- gaseous Nb(SH)⁻, quartet, anion of: (sulfanyl)niobium: B2GP-PLYP-D3(BJ)//ωB97X-D3(BJ) (remark: a ground state's spin is unsure; spin-contaminated) sextet energy relative to the quartet (without ZPE) 0.11 eV
- gaseous MnH(CO)4⁺, quartet, cation of: tetracarbonylhydridomanganese: ωB97M-V//ωB97X-D3(BJ) (remark: a ground state's spin is unsure) sextet energy relative to the quartet (without ZPE) 0.20 eV, electronic energy of the S = 1/2 state relative to the S = 3/2 state 0.24 eV
- gaseous RuBr2⁺, quartet, cation of: ruthenium dibromide: B2GP-PLYP-D3(BJ)//ωB97X-D3(BJ) (remark: a ground state's spin is unsure) sextet energy relative to the quartet (without ZPE) 0.02 eV
- gaseous Cr(acac)2⁻, quartet, anion of: bis(acetylacetonato)chromium: r2SCAN-D4//ωB97X-D3(BJ) sextet energy relative to the quartet (without ZPE) 0.32 eV